formula; case; theory; remark; result
amorphous In-Ga mixed oxide with a molar In-to-Ga ratio of 3:1; 54 In atoms, pristine, quenched model 4; r2SCAN; "not checked against measurements; a learned potential made the glass"; "average initial-state chemical shift in In 1s binding energy for the 20 sites that are 5-fold coordinated by oxygen, referenced to the mean over all indium sites 0.12 eV; average initial-state chemical shift in In 1s binding energy for the 33 sites that are 6-fold coordinated by oxygen, referenced to the mean over all indium sites -0.08 eV"
a-InGaZnO4 (cooling rate 3 K/ps); 24 In atoms, pristine, quenched model 2; r2SCAN; "not checked against measurements; a learned potential made the glass"; "average initial-state chemical shift in In 1s binding energy for the 10 sites that are 5-fold coordinated by oxygen, referenced to the mean over all indium sites 0.08 eV; average initial-state chemical shift in In 1s binding energy for the 11 sites that are 6-fold coordinated by oxygen, referenced to the mean over all indium sites -0.13 eV"
amorphous mixed oxide of indium, gallium and zinc in the atomic proportions 3:1:2; 36 In atoms, pristine, quenched model 5; r2SCAN; "not checked against measurements; a learned potential made the glass"; "average initial-state chemical shift in In 1s binding energy for the 4 sites that are 4-fold coordinated by oxygen, referenced to the mean over all indium sites 0.07 eV; average initial-state chemical shift in In 1s binding energy for the 20 sites that are 5-fold coordinated by oxygen, referenced to the mean over all indium sites 0.05 eV; average initial-state chemical shift in In 1s binding energy for the 12 sites that are 6-fold coordinated by oxygen, referenced to the mean over all indium sites -0.11 eV"
amorphous In-Zn oxide (In:Zn = 1:5); 12 In atoms, defect-free, quenched sample 1; r2SCAN; "not checked against measurements; a learned potential made the glass"; "average initial-state chemical shift in In 1s binding energy for the 8 sites that are 5-fold coordinated by oxygen, referenced to the mean over all indium sites 0.09 eV; average initial-state chemical shift in In 1s binding energy for the 4 sites that are 6-fold coordinated by oxygen, referenced to the mean over all indium sites -0.17 eV"
amorphous In-Ga mixed oxide with a molar In-to-Ga ratio of 1:1; 36 In atoms, pristine, quenched model 1; r2SCAN; "not checked against measurements; a learned potential made the glass"; "average initial-state chemical shift in In 1s binding energy for the 13 sites that are 5-fold coordinated by oxygen, referenced to the mean over all indium sites -0.02 eV; average initial-state chemical shift in In 1s binding energy for the 20 sites that are 6-fold coordinated by oxygen, referenced to the mean over all indium sites 0.00 eV"
amorphous In-Ga-Zn oxide (In:Ga:Zn = 4:2:3); 32 In atoms, defect-free, quenched sample 3; r2SCAN; "not checked against measurements; a learned potential made the glass"; "average initial-state chemical shift in In 1s binding energy for the 3 sites that are 4-fold coordinated by oxygen, referenced to the mean over all indium sites 0.04 eV; average initial-state chemical shift in In 1s binding energy for the 14 sites that are 5-fold coordinated by oxygen, referenced to the mean over all indium sites 0.01 eV; average initial-state chemical shift in In 1s binding energy for the 14 sites that are 6-fold coordinated by oxygen, referenced to the mean over all indium sites -0.07 eV"
amorphous mixed oxide of indium, gallium and zinc in the atomic proportions 5:1:6; 30 In atoms, pristine, quenched model 3; r2SCAN; "not checked against measurements; a learned potential made the glass"; "average initial-state chemical shift in In 1s binding energy for the 3 sites that are 4-fold coordinated by oxygen, referenced to the mean over all indium sites 0.04 eV; average initial-state chemical shift in In 1s binding energy for the 13 sites that are 5-fold coordinated by oxygen, referenced to the mean over all indium sites 0.04 eV; average initial-state chemical shift in In 1s binding energy for the 14 sites that are 6-fold coordinated by oxygen, referenced to the mean over all indium sites -0.05 eV"
amorphous In-Ga-Zn oxide (In:Ga:Zn = 1:2:1); 18 In atoms, defect-free, quenched sample 2; r2SCAN; "not checked against measurements; a learned potential made the glass"; "average initial-state chemical shift in In 1s binding energy for the 10 sites that are 5-fold coordinated by oxygen, referenced to the mean over all indium sites 0.07 eV; average initial-state chemical shift in In 1s binding energy for the 6 sites that are 6-fold coordinated by oxygen, referenced to the mean over all indium sites -0.10 eV"